Computed values

With r²SCAN, we obtain for In6NP4As (space group P3m1) a lattice constant a of 4.100 Å and a lattice constant c of 20.13 Å. Calculations on monoclinic TiMo3S2Se6 (space group Cm) with r²SCAN+D3(BJ) yield a lattice constant a of 26.03 Å, a lattice constant b of 3.299 Å and a lattice constant c of 5.747 Å. With r²SCAN, we obtain for trigonal Sr3TaAl2O9 (space group P-3m1) a lattice constant a of 5.456 Å and a lattice constant c of 6.719 Å. With r²SCAN, we obtain for a Ge_As center (next to 1 Ga and 3 In) in triclinic In5GaN4As2 (space group P1) (1/4 substitution) a lattice constant a of 3.628 Å, a lattice constant b of 6.174 Å, a lattice constant c of 10.04 Å, a mean distance from the doped site to its 4 nearest neighbours of 2.512 Å and a change in volume per atom of -0.291 %. Calculations on a Sn_As center in tetragonal VPd5As (space group P4/mmm) (1/4 substitution) with r²SCAN yield a lattice constant a of 3.959 Å, a lattice constant c of 7.036 Å, a mean distance from the doped site to its 8 nearest neighbours of 2.600 Å and a change in volume per atom of 1.663 %. Calculations on Cd substituting for Ti in epsilon-Ti2N (space group P42/mnm) (1 in 16) with r²SCAN yield a lattice constant a of 4.974 Å, a lattice constant c of 3.042 Å, a mean distance from the doped site to its 3 nearest neighbours of 2.335 Å and a change in volume per atom of 2.148 %. With HSE, we obtain for a S_O center (4-fold site) in orthorhombic Mg2PdO4 (space group Cmmm) (12.5% S substitution) a lattice constant a of 5.914 Å, a lattice constant b of 8.942 Å, a lattice constant c of 3.020 Å, a mean distance from the doped site to its 4 nearest neighbours of 2.385 Å and a change in volume per atom of 5.694 %. With HSE06+D3, we obtain for orthorhombic MoSeTe (space group Pnnm) a lattice constant a of 5.818 Å, a lattice constant b of 13.77 Å, a lattice constant c of 3.372 Å, a density of 7.439 g/cm³, a mean distance to the nearest neighbour of 2.569 Å and a mean spacing of the layers of 6.884 Å.